La-doped monoclinic ZrO₂ (P21/c) with La on 12.5% of cation sites and charge-compensating vacancies on 3.12% of O sites, stress-free, one quasi-random Zr28La4O62 cell by r2SCAN+rVV10 (remark: not checked against measurements; the polar phase is strongly distorted) => total energy difference with respect to the polar Pca2_1 polymorph 7.0 meV per formula unit